Computed values

When AgCdInSe₃ (Cm) (ordered, space group Cm, 57% unlike pairs) is calculated with LDA (remark: doubtful: it includes the strain energy of another functional's geometry), the total energy with respect to the Cm configuration with 71% unlike-atom pairs is 3.365 meV/atom.
When InAlBSb₃ (Cm) (ordered, space group Cm, 57% unlike pairs) is calculated with PBEsol, the total energy with respect to the Cm configuration with 71% unlike-atom pairs is 6.209 meV/atom.
We ran SOGGA11 on CuGeSiP3 (Cc) (remark: doubtful: it includes the strain energy of another functional's geometry) and found that its total energy with respect to the Cm configuration with 71% unlike-atom pairs is -4.326 meV/atom.